Relaxed structures from a DFT study of these cases:
- solid Bi(C9H18NSe2)3 (C9H18NSe2 has SMILES CCCCN(CCCC)C(=[Se])[Se-]); molecular crystal, an ordered model of a disordered crystal
- gaseous Bi(C9H18NSe2)3 (C9H18NSe2 has SMILES CCCCN(CCCC)C(=[Se])[Se-]); an ordered model of a disordered crystal

They can include metastable forms, forms that only their symmetry keeps from distorting, and reference structures, such as a clean host or a free molecule. Many lattices were held, and may come from another functional.

The crystal (Bi(C9H18NSe2)3), relaxed in rev-vdW-DF2 with the lattice free:
{"group": "P-1", "cell": {"a": 11.373, "b": 11.909, "c": 27.641, "alpha": 81.72, "beta": 86.99, "gamma": 87.44}, "sites": [["Bi", "2i", 0.094, 0.5766, 0.0672], ["Bi", "2i", 0.4477, 0.5518, 0.5817], ["C", "2i", 0.0107, 0.058, 0.1139], ["C", "2i", 0.0206, 0.5797, 0.4354], ["C", "2i", 0.0313, 0.6838, 0.3963], ["C", "2i", 0.0422, 0.5089, 0.8211], ["C", "2i", 0.0442, 0.4067, 0.3944], ["C", "2i", 0.0522, 0.6394, 0.7432], ["C", "2i", 0.0529, 0.054, 0.8731], ["C", "2i", 0.0706, 0.8484, 0.7118], ["C", "2i", 0.0707, 0.2489, 0.019], ["C", "2i", 0.083, 0.7826, 0.4166], ["C", "2i", 0.09, 0.0598, 0.0674], ["C", "2i", 0.0964, 0.3097, 0.4305], ["C", "2i", 0.1027, 0.8841, 0.3769], ["C", "2i", 0.1146, 0.7477, 0.7479], ["C", "2i", 0.1197, 0.7733, 0.2464], ["C", "2i", 0.1306, 0.2058, 0.4051], ["C", "2i", 0.1398, 0.9537, 0.7147], ["C", "2i", 0.14, 0.8998, 0.2317], ["C", "2i", 0.1447, 0.0709, 0.9098], ["C", "2i", 0.1527, 0.522, 0.5817], ["C", "2i", 0.1629, 0.9249, 0.5127], ["C", "2i", 0.1693, 0.9811, 0.5588], ["C", "2i", 0.1761, 0.3861, 0.7306], ["C", "2i", 0.2007, 0.4824, 0.7592], ["C", "2i", 0.2057, 0.2334, 0.3577], ["C", "2i", 0.2169, 0.5777, 0.2676], ["C", "2i", 0.2357, 0.7049, 0.2544], ["C", "2i", 0.2411, 0.0885, 0.5515], ["C", "2i", 0.2472, 0.1988, 0.0667], ["C", "2i", 0.2705, 0.2106, 0.7005], ["C", "2i", 0.2872, 0.7352, 0.8685], ["C", "2i", 0.2913, 0.3248, 0.7166], ["C", "2i", 0.2954, 0.618, 0.8993], ["C", "2i", 0.3086, 0.1524, 0.1999], ["C", "2i", 0.325, 0.3324, 0.2361], ["C", "2i", 0.3509, 0.161, 0.0344], ["C", "2i", 0.3665, 0.2671, 0.1943], ["C", "2i", 0.3679, 0.4535, 0.2298], ["C", "2i", 0.371, 0.0629, 0.5378], ["C", "2i", 0.3771, 0.626, 0.0926], ["C", "2i", 0.3883, 0.496, 0.3132], ["C", "2i", 0.3968, 0.545, 0.8804], ["C", "2i", 0.4097, 0.1096, 0.8375], ["C", "2i", 0.4101, 0.9635, 0.3359], ["C", "2i", 0.4113, 0.9209, 0.391], ["C", "2i", 0.4119, 0.4286, 0.9114], ["C", "2i", 0.4252, 0.8555, 0.9759], ["C", "2i", 0.458, 0.1728, 0.8763], ["C", "2i", 0.469, 0.1857, 0.0541], ["C", "2i", 0.4779, 0.1531, 0.5962], ["C", "2i", 0.486, 0.2331, 0.5089], ["C", "2i", 0.4882, 0.2947, 0.8552], ["C", "2i", 0.4933, 0.1055, 0.7926], ["C", "2i", 0.495, 0.0595, 0.3203], ["H", "2i", 0.0059, 0.6281, 0.6327], ["H", "2i", 0.0123, 0.8739, 0.1298], ["H", "2i", 0.0195, 0.9142, 0.3597], ["H", "2i", 0.0231, 0.8078, 0.4463], ["H", "2i", 0.0244, 0.1343, 0.2803], ["H", "2i", 0.0304, 0.286, 0.4606], ["H", "2i", 0.0317, 0.3986, 0.5323], ["H", "2i", 0.0429, 0.0311, 0.0379], ["H", "2i", 0.0434, 0.3487, 0.2499], ["H", "2i", 0.0491, 0.1658, 0.3971], ["H", "2i", 0.0545, 0.8705, 0.8917], ["H", "2i", 0.0564, 0.9494, 0.2269], ["H", "2i", 0.0569, 0.2911, 0.6175], ["H", "2i", 0.0623, 0.76, 0.2801], ["H", "2i", 0.0641, 0.073, 0.1445], ["H", "2i", 0.0683, 0.6176, 0.7059], ["H", "2i", 0.0722, 0.7411, 0.2176], ["H", "2i", 0.079, 0.8265, 0.6742], ["H", "2i", 0.0792, 0.0029, 0.5722], ["H", "2i", 0.0882, 0.6612, 0.3653], ["H", "2i", 0.0966, 0.0563, 0.8363], ["H", "2i", 0.1003, 0.7668, 0.7857], ["H", "2i", 0.1042, 0.076, 0.9465], ["H", "2i", 0.1073, 0.0282, 0.6901], ["H", "2i", 0.1086, 0.5475, 0.4473], ["H", "2i", 0.1097, 0.8489, 0.5202], ["H", "2i", 0.1157, 0.4572, 0.3747], ["H", "2i", 0.1188, 0.3257, 0.7538], ["H", "2i", 0.1225, 0.9839, 0.4831], ["H", "2i", 0.1281, 0.4195, 0.6974], ["H", "2i", 0.1344, 0.9757, 0.7522], ["H", "2i", 0.1384, 0.9561, 0.3916], ["H", "2i", 0.1574, 0.2894, 0.3295], ["H", "2i", 0.1647, 0.5606, 0.3024], ["H", "2i", 0.165, 0.8606, 0.3478], ["H", "2i", 0.1673, 0.7541, 0.4335], ["H", "2i", 0.1681, 0.0022, 0.074], ["H", "2i", 0.1689, 0.5467, 0.2387], ["H", "2i", 0.1743, 0.3388, 0.4469], ["H", "2i", 0.1788, 0.1427, 0.4308], ["H", "2i", 0.1882, 0.9339, 0.2597], ["H", "2i", 0.1904, 0.1507, 0.8982], ["H", "2i", 0.1929, 0.9146, 0.1969], ["H", "2i", 0.2042, 0.153, 0.5229], ["H", "2i", 0.2075, 0.9192, 0.5882], ["H", "2i", 0.2106, 0.734, 0.7412], ["H", "2i", 0.2114, 0.5748, 0.8989], ["H", "2i", 0.2115, 0.0006, 0.913], ["H", "2i", 0.2122, 0.1641, 0.1972], ["H", "2i", 0.2137, 0.7874, 0.882], ["H", "2i", 0.2197, 0.2212, 0.6671], ["H", "2i", 0.2207, 0.1564, 0.7295], ["H", "2i", 0.2277, 0.3362, 0.2386], ["H", "2i", 0.2324, 0.1556, 0.342], ["H", "2i", 0.2339, 0.9389, 0.7048], ["H", "2i", 0.2351, 0.1273, 0.5856], ["H", "2i", 0.2494, 0.2906, 0.0683], ["H", "2i", 0.2505, 0.8964, 0.4991], ["H", "2i", 0.252, 0.4486, 0.7912], ["H", "2i", 0.2521, 0.1538, 0.1043], ["H", "2i", 0.2537, 0.5467, 0.7362], ["H", "2i", 0.2735, 0.7282, 0.8299], ["H", "2i", 0.2835, 0.7346, 0.2836], ["H", "2i", 0.2863, 0.2766, 0.3638], ["H", "2i", 0.2918, 0.719, 0.2204], ["H", "2i", 0.3082, 0.6269, 0.9379], ["H", "2i", 0.3199, 0.9938, 0.3265], ["H", "2i", 0.3241, 0.15, 0.826], ["H", "2i", 0.3251, 0.1025, 0.2359], ["H", "2i", 0.3319, 0.5045, 0.1969], ["H", "2i", 0.3333, 0.378, 0.9104], ["H", "2i", 0.3334, 0.871, 0.4037], ["H", "2i", 0.3411, 0.3796, 0.6877], ["H", "2i", 0.3413, 0.8337, 0.962], ["H", "2i", 0.3423, 0.1009, 0.1718], ["H", "2i", 0.3427, 0.2062, 0.9968], ["H", "2i", 0.3453, 0.3175, 0.1588], ["H", "2i", 0.3464, 0.0692, 0.0324], ["H", "2i", 0.3474, 0.3114, 0.7486], ["H", "2i", 0.3542, 0.165, 0.6929], ["H", "2i", 0.3553, 0.2864, 0.271], ["H", "2i", 0.3689, 0.7812, 0.8696], ["H", "2i", 0.3824, 0.5338, 0.842], ["H", "2i", 0.383, 0.0478, 0.4995], ["H", "2i", 0.3903, 0.0223, 0.8546], ["H", "2i", 0.3923, 0.1747, 0.9071], ["H", "2i", 0.4011, 0.1198, 0.6188], ["H", "2i", 0.4036, 0.9856, 0.5611], ["H", "2i", 0.4078, 0.9951, 0.4111], ["H", "2i", 0.4128, 0.3374, 0.8355], ["H", "2i", 0.4137, 0.9664, 0.6702], ["H", "2i", 0.4177, 0.9257, 0.1968], ["H", "2i", 0.4244, 0.9486, 0.9749], ["H", "2i", 0.4247, 0.4378, 0.9498], ["H", "2i", 0.4271, 0.8163, 0.0145], ["H", "2i", 0.431, 0.8915, 0.3153], ["H", "2i", 0.4352, 0.7045, 0.1708], ["H", "2i", 0.461, 0.0486, 0.7686], ["H", "2i", 0.4619, 0.8722, 0.1086], ["H", "2i", 0.4635, 0.255, 0.1939], ["H", "2i", 0.465, 0.4537, 0.2262], ["H", "2i", 0.4699, 0.1341, 0.3385], ["H", "2i", 0.473, 0.1448, 0.0926], ["H", "2i", 0.4731, 0.2782, 0.0547], ["H", "2i", 0.4801, 0.5896, 0.8799], ["H", "2i", 0.4888, 0.2407, 0.6033], ["H", "2i", 0.4966, 0.0877, 0.2805], ["H", "2i", 0.4978, 0.8102, 0.2295], ["N", "2i", 0.0358, 0.514, 0.5827], ["N", "2i", 0.0941, 0.5409, 0.777], ["N", "2i", 0.1325, 0.174, 0.0493], ["N", "2i", 0.3289, 0.5102, 0.2723], ["N", "2i", 0.4471, 0.1555, 0.545], ["N", "2i", 0.4857, 0.6361, 0.107], ["Se", "2i", 0.0782, 0.7883, 0.0005], ["Se", "2i", 0.0784, 0.398, 0.1538], ["Se", "2i", 0.0901, 0.3704, 0.8585], ["Se", "2i", 0.1339, 0.3903, 0.9924], ["Se", "2i", 0.2174, 0.65, 0.6031], ["Se", "2i", 0.2462, 0.7077, 0.1179], ["Se", "2i", 0.2535, 0.4088, 0.5589], ["Se", "2i", 0.339, 0.5678, 0.3679], ["Se", "2i", 0.3477, 0.5274, 0.0471], ["Se", "2i", 0.413, 0.6523, 0.4792], ["Se", "2i", 0.4444, 0.2307, 0.4436], ["Se", "2i", 0.4721, 0.5978, 0.6822]]}

A free molecule (1 Bi, 27 C, 54 H, 3 N and 6 Se atoms), relaxed in rev-vdW-DF2:
91
pbc="F F F"
H -4.887 7.219 2.062
H -5.322 5.938 0.919
H -4.531 7.419 0.332
H -6.408 3.255 -6.243
H -6.983 3.007 -4.579
H -5.885 1.825 -5.323
H 1.177 -7.322 -6.275
H 0.57 -5.649 -6.267
H -0.527 -6.994 -5.882
H -3.441 -6.896 3.239
H -2.16 -5.675 3.419
H -1.76 -7.302 2.823
H 3.638 -2.687 6.196
H 3.117 -2.791 4.496
H 2.754 -1.342 5.453
H 7.606 5.247 2.764
H 6.711 4.392 4.04
H 7.405 3.489 2.673
H -3.508 3.446 0.488
H -4.441 4.464 -0.636
H -3.506 5.042 -2.702
H -2.423 3.878 -3.51
H 0.224 -6.365 -1.551
H 1.37 -5.062 -1.96
H -2.059 -5.849 -1.362
H -2.531 -4.246 -0.749
H 2.888 0.269 3.86
H 4.341 1.208 4.282
H 5.152 2.184 0.94
H 5.814 1.816 2.554
H -3.223 5.312 2.18
H -2.466 6.83 1.7
H -4.06 3.572 -5.406
H -5.149 4.752 -4.666
H 0.819 -7.482 -3.793
H 1.909 -6.144 -4.18
H -3.141 -6.869 0.743
H -3.535 -5.252 1.34
H 5.229 -0.817 5.594
H 5.601 -2.309 4.729
H 5.8 4.635 1.095
H 5.184 5.625 2.418
H -1.574 5.044 0.309
H -2.551 6.119 -0.714
H -5.313 3.293 -2.61
H -4.21 2.123 -3.364
H 0.012 -4.516 -3.998
H -1.103 -5.848 -3.626
H -0.692 -6.244 0.712
H -1.11 -4.619 1.292
H 5.785 -0.499 3.138
H 4.339 -1.433 2.706
H 3.583 3.847 1.968
H 4.308 3.562 3.565
Se -1.385 1.972 0.389
Se -1.175 1.678 -2.872
Se 1.337 -2.459 -2.059
Se -1.389 -1.974 -0.298
Se 1.551 -0.335 1.754
Se 2.877 1.853 -0.297
C -1.912 2.512 -1.355
C -0.225 -3.132 -1.254
C 2.895 0.947 1.352
N -2.815 3.494 -1.49
N -0.53 -4.435 -1.345
N 3.854 1.195 2.255
C -4.553 6.689 1.158
C -6.113 2.9 -5.245
C 0.503 -6.623 -5.757
C -2.519 -6.503 2.787
C 3.517 -2.112 5.266
C 6.899 4.426 2.954
C -3.422 4.172 -0.337
C -3.264 3.97 -2.806
C 0.325 -5.392 -2.06
C -1.735 -5.006 -0.729
C 3.917 0.501 3.548
C 4.922 2.176 2.017
C -3.176 6.056 1.364
C -4.91 3.674 -4.707
C 0.864 -6.49 -4.278
C -2.753 -6.032 1.352
C 4.849 -1.506 4.817
C 5.595 4.63 2.18
C -2.603 5.385 0.112
C -4.474 3.193 -3.323
C -0.052 -5.516 -3.537
C -1.486 -5.475 0.705
C 4.769 -0.769 3.476
C 4.521 3.579 2.48
Bi 0.456 0.158 -0.848

A free molecule (1 Bi, 27 C, 54 H, 3 N and 6 Se atoms), relaxed in rev-vdW-DF2:
91
pbc="F F F"
H 3.979 5.084 -1.771
H 3.429 3.39 -1.727
H 2.447 4.662 -0.98
H -6.016 4.854 -2.995
H -6.199 5.527 -4.631
H -5.152 6.341 -3.446
H -7.332 -6.8 2.645
H -7.071 -5.417 1.557
H -7.69 -5.15 3.202
H -1.423 -0.433 8.743
H -0.302 -0.79 7.408
H -1.121 -2.118 8.261
H 7.543 -3.297 2.809
H 7.376 -3.968 1.17
H 6.043 -4.128 2.335
H 3.527 2.193 -5.14
H 5.16 2.556 -4.535
H 4.945 1.888 -6.17
H 0.279 4.164 -1.409
H -0.407 5.098 -2.759
H -1.556 3.94 -4.455
H -2.454 2.456 -4.04
H -3.558 -4.346 4.626
H -2.955 -4.69 2.983
H -4.283 -2.174 5.137
H -3.488 -0.791 4.348
H 4.177 -0.467 0.709
H 5.468 -0.327 -0.512
H 3.638 -1.75 -3.215
H 5.262 -1.448 -2.542
H 3.081 4.438 -4
H 2.053 5.679 -3.284
H -4.647 3.551 -4.674
H -3.786 5.027 -5.126
H -5.495 -5.984 4.153
H -4.884 -6.246 2.515
H -3.35 -1.296 7.38
H -2.53 0.022 6.533
H 5.735 -1.619 2.328
H 7.06 -1.454 1.17
H 5.713 0.075 -4.617
H 4.073 -0.262 -5.185
H 1.44 2.665 -3.103
H 0.833 3.707 -4.406
H -2.91 5.225 -2.764
H -3.77 3.733 -2.331
H -5.095 -3.798 2.02
H -5.726 -3.516 3.656
H -2.058 -2.97 5.996
H -1.255 -1.633 5.147
H 5.752 -2.826 -0.502
H 4.425 -2.969 0.669
H 3.128 0.703 -3.062
H 4.776 1.019 -2.477
Se 0.061 1.815 -0.408
Se -2.624 0.833 -1.998
Se -1.866 -0.406 2.374
Se -2.24 -3.311 0.891
Se 1.758 -1.383 0.826
Se 1.165 -1.522 -2.393
C -1.232 2.08 -1.774
C -2.495 -2.2 2.388
C 2.381 -1.335 -0.967
N -1.133 3.15 -2.574
N -3.12 -2.663 3.479
N 3.688 -1.156 -1.206
C 3.094 4.433 -1.84
C -5.48 5.357 -3.816
C -6.992 -5.755 2.602
C -1.251 -1.092 7.879
C 6.836 -3.452 1.98
C 4.572 1.844 -5.136
C -0.022 4.106 -2.465
C -2.099 3.421 -3.647
C -3.625 -4.04 3.568
C -3.342 -1.833 4.671
C 4.671 -0.986 -0.128
C 4.224 -1.075 -2.572
C 2.372 4.626 -3.176
C -4.29 4.52 -4.283
C -5.56 -5.61 3.114
C -2.404 -1.019 6.879
C 6.246 -2.129 1.492
C 4.668 0.43 -4.563
C 1.16 3.704 -3.352
C -3.28 4.263 -3.165
C -5.061 -4.167 3.059
C -2.184 -1.922 5.666
C 5.255 -2.317 0.344
C 4.173 0.351 -3.12
Bi -0.854 -0.891 -0.268
